{"formula": "reaction Hf(MeCp)(CH3)* → Hf(CH3)* + (MeCp)* on Si-terminated HfSi(210) (axes b < c < a)", "xc": "rev-vdW-DF2", "remark": "this method puts whole depositions too far uphill", "reaction energy with each species adsorbed separately [eV]": 1.41}
{"formula": "loss of a C atom from CHCHCCHCHC* to the Rh(100) surface, leaving CHCHCCHCH* + C*", "xc": "r2SCAN+rVV10//rev-vdW-DF2", "remark": "not checked against measurements", "reaction energy with each species adsorbed separately [eV]": -0.82}
{"formula": "H2(ads) → 2 H(ads) on Cp-covered Ir(211) (2.2 Cp nm⁻²)", "case": "1.82 nm² of surface per periodic cell", "xc": "RPBE//rev-vdW-DF2", "remark": "not checked against measurements; it may split as it lands", "reaction energy with each species adsorbed separately [eV]": -0.90}
{"formula": "CHCCC* → CCCC* + H* on Al/Ru-terminated RuAl(110)", "xc": "rev-vdW-DF2", "remark": "not checked against measurements", "reaction energy with each species adsorbed separately [eV]": -0.07}